HfNiCu [No. 107] was studied in MACE-MPA-0 (machine-learned potential), where its isotropic shear modulus μ (Hill approximation) equals 69.24 GPa, its aggregate Young's modulus Y (VRH) equals 179.0 GPa, its C11 equals 191.7 GPa, its C12 equals 117.6 GPa, its C13 equals 99.32 GPa and its C33 equals 294.1 GPa.